{"formula": "BaIr", "sg": "R-3m, #166", "case": "6 GPa", "xc": "r2SCAN+SOC", "remark": "doubtful", "net magnetic moment [μB/atom]": 0.00}